Ti4NiPd in P4/mmm, tetragonal | r²SCAN | density of states within about 0.4 eV of the Fermi level: 0.766 states/eV per atom
YAg2Ga2 in I4/mmm, tetragonal | PET-MAD-S 1.6 (machine-learned potential) | shear modulus (Hill average): 26.24 GPa | Young's modulus (Hill average): 71.80 GPa | elastic constant C11: 102.3 GPa | elastic constant C12: 87.71 GPa | elastic constant C13: 77.06 GPa | elastic constant C33: 130.3 GPa
NiAs-type scandium monotelluride | OFR2 (remark: doubtful) | mean Fermi velocity: 3.025 10⁵ m/s
In2Al2P3As in R3m, rhombohedral, -1.5% biaxial strain in the (0001) plane | PET-OMAD-S (machine-learned potential) | lowest optical phonon at the zone centre (negative if imaginary): 35.89 cm⁻¹